Calculated properties

crystal & symmetry & system & functional & remark & result \\
\hline
bare, unpassivated ($\bar{1}$11) surface of the monoclinic polymorph of HfO$_{2}$ & - & Cl atom (bonded to 2 Hf of the surface) of reacted SOCl2 (split into ClOS (on Hf and O) and Cl (on Hf)), areal coverage of 0.76 per square nanometer & HSE06 ΔSCF on r²SCAN+rVV10 geometries & its lab check passed, but had no case like this; other products may be lower & Cl 2p3/2 BE (vs. E$_{vac}$ of the adsorbate-free surface, one-point calibration to experiment) 203.58 eV \\
quartz (silica) & P3$_{2}$21, no. 154 & Ge–vacancy defect pair ($\mathrm{Ge_{Si}}$–$\mathrm{V_{O}}$), net magnetization 1 μB (q = -1), 0 μB (q = -2) & DD-r²SCAN & the same atoms are lower as another defect; such values missed their lab check & reorganization energy in charge state -1, from the optimized geometry of charge state -2 1.57 eV; Huang–Rhys factor for lattice relaxation after the charge-state change -2 → -1, evaluated in charge state -1 66; effective phonon frequency ħΩ for charge state -1 in the -1/-2 configuration coordinate diagram 20 meV; reorganization energy in charge state -2, from the optimized geometry of charge state -1 1.64 eV; Huang–Rhys factor for lattice relaxation after the charge-state change -1 → -2, evaluated in charge state -2 60; effective phonon frequency ħΩ for charge state -2 in the -1/-2 configuration coordinate diagram 23 meV \\